SevenNet-0 (machine-learned potential) gives Hf2Ti2Hg2AlGa (Pmm2) (remark: without LO-TO splitting) a highest-frequency Γ mode without LO–TO splitting of 294 cm⁻¹. MACE-MPA-0 (machine-learned potential) predicts that Ba3La6CoNi2 (P-31m) (remark: without LO-TO splitting) has a highest-frequency Γ mode without LO–TO splitting of 135 cm⁻¹. PET-OMAD-S (machine-learned potential) gives BaNa2HfSe4 (I-42m) (remark: without LO-TO splitting) a highest-frequency Γ mode without LO–TO splitting of 232 cm⁻¹. r²SCAN+D3(BJ) predicts that C5H4Br2OS2 (C2/c) (under an applied pressure of 2 GPa) (remark: without LO-TO splitting) has a highest-frequency Γ mode without LO–TO splitting of 3213 cm⁻¹.